hydroxyl-covered monoclinic HfO2(-111) with OH densities of 2.3 nm⁻² (terminal) and 2.3 nm⁻² (bridging), O atom (bonded to C and Si, and to Hf of the surface) of intact adsorbed (3-aminopropyl)triethoxysilane, surface coverage 0.76 nm⁻² | r2SCAN ΔSCF on r2SCAN+rVV10 geometries (remark: not checked against measurements; partly dissociated, with a bond stretched by over 18%; a bond of the surface opens) | core-level O 1s binding-energy shift (relative to O bonded to C and Si in gaseous APTES) -0.97 eV | initial-state part of the O 1s shift (relative to O bonded to C and Si in gaseous APTES) 0.60 eV | final-state (screening) part of the O 1s shift (relative to O bonded to C and Si in gaseous APTES) -1.57 eV
zincblende Al0.67Sc0.33N containing substitutional Be (2.08 at.%, cation basis) and O (2.08 at.%, anion basis), zero pressure, one Al31Sc16BeN47O SQS | r2SCAN (remark: not checked against measurements) | unit-cell dimension a 4.532 Å
gaseous GeBrI, name: bromoiodogermylene | CCSD(T)//ωB97X-D3(BJ) (remark: not checked against measurements) | adiabatic IP 9.25 eV | EA (adiabatic) 1.78 eV
ferroelectric orthorhombic (Pca2_1) Hf0.5Zr0.5O2 with 3.12% uncompensated oxygen vacancies (per O site), (111) film, -2% biaxial strain, Hf16Zr16O62 SQS cell, single domain, axis 1 = long axis, axis 3 ∥ P (fluorite reference) | r2SCAN (remark: not checked against measurements) | stiffness coefficient C11 413 GPa | stiffness coefficient C22 400 GPa | stiffness coefficient C33 357 GPa | stiffness coefficient C23 131 GPa | stiffness coefficient C13 128 GPa | stiffness coefficient C12 173 GPa
Zn in hcp Ru at the symmetric tilt grain boundary with boundary plane (11-22) and rotation axis [1-100], solute concentration at the boundary of 1 atom/0.95 nm² | PBEsol (remark: the same calculation in r2SCAN missed its lab check) | min E_seg vs. substitutional solute in bulk Ru (E_seg < 0: segregation favored) -0.36 eV
amorphous oxide with a metal composition of In:Ga:Zn = 2:2:1, Zn atom (bonded to 4 O at 1.86 to 2.19 Å), quenched structure 1, no defects | HSE06 on r2SCAN geometries (remark: such values missed their lab check; a learned potential made the glass) | ⁶⁷Zn NQCC (C_Q) 38.4 MHz
an isolated pair of neutral Zn and Kr atoms, lowest electronic state found, the interaction energy over the bare nuclei's repulsion | scalar-relativistic r2SCAN (remark: not checked against measurements) | φ(r = 0.25 Å) 0.176 | φ(r = 0.3 Å) 0.138 | φ(r = 0.35 Å) 0.107 | φ(r = 0.4 Å) 0.0848 | φ(r = 0.45 Å) 0.0686 | φ(r = 0.5 Å) 0.0555
substitutional nitrogen impurity (N_O) in low-density (5.24 g cm⁻³) amorphous InGaZnO4, O site originally coordinated by two Ga at 1.81 and 1.86 Å and one Zn at 2.00 Å | DD-PBE0 (remark: a learned potential made the glass; not checked against measurements, and a related check on crystals missed; a single hole may be bound too weakly; one site in one model; includes a lasting rearrangement of the glass) | (+1/0) donor level below the conduction band 2.16 eV | (+1/0) donor level above the valence band 1.68 eV
gaseous AuCl(PMe3), name: chloro(trimethylphosphine)gold | r2SCAN-D4//ωB97X-D3(BJ) (remark: not checked against measurements; the ion is at best metastable; a dipole-bound anion wouldn't show in this basis) | AEA (anion consists of loosely bound fragments) -0.64 eV
Si(100)(2×1) with two H atoms per dimer (one on each Si), etch step (*O)(*Si)(*SiH)SiH + HCl(g) → (*Si)(*SiH)SiHCl + *OH (HCl breaking the Si-O back bond; O inserted in one of its back bonds), lateral cell size: 1.18 nm² | transition-state theory on HSE06-D3(BJ)//r2SCAN+rVV10 (remark: r2SCAN+rVV10 missed its lab check on barriers) | log base 10 of the number of barrier crossings per second per open site from the gas at 25 °C and 1 Torr -10.7 | log base 10 of the number of barrier crossings per second per open site from the gas at 250 °C and 1 Torr -5.0 | log base 10 of the number of barrier crossings per second per open site from the gas at 600 °C and 1 Torr -1.9 | log10 of the rate constant in s⁻¹ for reaction from the adsorbed state at 25 °C -6.4 | log10 of the rate constant in s⁻¹ for reaction from the adsorbed state at 250 °C 1.4 | log10 of the rate constant in s⁻¹ for reaction from the adsorbed state at 600 °C 5.5
beta-ZrF4 (-111), ligand transfer F* + HCl → Cl* + HF, which hands Cl to a top Zr atom (originally bonded to 6 F), in-plane supercell area: 1.80 nm2 | transition-state theory on RPBE//r2SCAN+rVV10 (remark: r2SCAN+rVV10 missed its lab check on barriers; the products lie above the transition state) | log10 of the rate in s⁻¹ at which a free site reacts over the barrier with the gas at 1 Torr, 150 °C -5.1 | log10 of the rate in s⁻¹ at which a free site reacts over the barrier with the gas at 1 Torr, 250 °C -3.7 | log10 of the rate in s⁻¹ at which a free site reacts over the barrier with the gas at 1 Torr, 350 °C -2.7
hydroxylated wurtzite ZnO(10-10), with 3.0 terminal OH, 3.0 bridging OH and 3.0 H2O per nm², reaction O-H* + Hf(NEtMe)4 → O-Hf(NEtMe)3* + HNEtMe (first ligand exchange), 1.34 nm² cell | rev-vdW-DF2//r2SCAN+rVV10 (remark: not checked against measurements; includes a rearrangement after desorption) | product desorption energy -0.25 eV